DFT results

Within LAK on r²SCAN geometries, SiGe (F-43m) with Zn on 3.12% of the Ge sites (7.3×10²⁰ cm⁻³) (ordered alloy, periodic array of neutral dopants, at the undoped r2SCAN lattice, no spin-orbit coupling) (remark: not checked against measurements) is found to have a number of free holes per dopant of 2.
CdTe (F-43m) with Na on 6.25% of the Cd sites (9.0×10²⁰ cm⁻³) (periodic array of neutral dopants, at the undoped r2SCAN+rVV10 lattice, no spin-orbit coupling) was studied in TASK on r²SCAN geometries (remark: not checked against measurements), where its number of free holes per dopant equals 1.
Within HSE06 on r²SCAN geometries, C-substituted BAs (F-43m, As-site dopant fraction 6.25%, dopant concentration 2.3×10²¹ cm⁻³) (periodic array of neutral dopants, at the undoped r2SCAN lattice, no spin-orbit coupling) (remark: not checked against measurements) is found to have a number of free holes per dopant of 1 and a calculated band gap of the undoped host of 1.825 eV.
Within TASK on r²SCAN geometries, GaAlAs2 (P-4m2) with Zn on 3.12% of the Al sites (3.4×10²⁰ cm⁻³) (ordered alloy, periodic array of neutral dopants, at the undoped r2SCAN lattice, no spin-orbit coupling) (remark: not checked against measurements) is found to have a number of free holes per dopant of 1.
beryllium-doped germanium (Fd-3m) with a substitutional dopant concentration of 6.8×10²⁰ cm⁻³ (1.56 at.%) (periodic array of neutral dopants, at the undoped r2SCAN lattice, no spin-orbit coupling, conduction band edge taken at L) was studied in HSE06 on r²SCAN geometries (remark: not checked against measurements), where its number of free holes per dopant equals 2.
Within LAK on r²SCAN geometries, GaAlAs2 (P-4m2) containing 1.4×10²¹ Cd atoms/cm³ in place of 12.5% of the Ga atoms (ordered alloy, periodic array of neutral dopants, at the undoped r2SCAN lattice, no spin-orbit coupling) (remark: not checked against measurements) is found to have a number of free holes per dopant of 1.
InSb (F-43m) with C on 1.56% of the Sb sites (2.3×10²⁰ cm⁻³) (periodic array of neutral dopants, at the undoped r2SCAN+rVV10 lattice, no spin-orbit coupling) was studied in TASK on r²SCAN geometries (remark: not checked against measurements), where its number of free holes per dopant equals 1.
Within r²SCAN on r²SCAN+rVV10 geometries, 2H-MoSe2 (P63/mmc) with Ti on 4.17% of the Mo sites (6.7×10²⁰ cm⁻³) (bulk layered crystal, periodic array of neutral dopants, at the undoped r2SCAN+rVV10 lattice, no spin-orbit coupling) (remark: not checked against measurements; one dopant per cell can't show mixed charge states) is found to have a number of free holes per dopant of 2.
Within TASK on r²SCAN geometries, GaAlAs2 (P-4m2) with a substitutional Be concentration of 3.4×10²⁰/cm³ (3.12% of Al lattice sites) (ordered alloy, periodic array of neutral dopants, at the undoped r2SCAN lattice, no spin-orbit coupling) (remark: not checked against measurements) is found to have a number of free holes per dopant of 1.
Within r²SCAN, InAlP2 (P-4m2) with Zn on 12.5% of the Al sites (1.4×10²¹ cm⁻³) (ordered alloy, periodic array of neutral dopants, at the undoped r2SCAN lattice, no spin-orbit coupling) (remark: not checked against measurements) is found to have a number of free holes per dopant of 1.
Within LAK on r²SCAN geometries, bulk ZnTe (F-43m) in which 3.12% of the tellurium sites are occupied by phosphorus (impurity density 5.6×10²⁰ cm⁻³) (periodic array of neutral dopants, at the undoped r2SCAN+rVV10 lattice, no spin-orbit coupling) (remark: not checked against measurements) is found to have a number of free holes per dopant of 1.
Within r²SCAN, InSb (F-43m) with Cd on 3.12% of the In sites (4.5×10²⁰ cm⁻³) (periodic array of neutral dopants, at the undoped r2SCAN+rVV10 lattice, no spin-orbit coupling) (remark: not checked against measurements) is found to have a number of free holes per dopant of 1.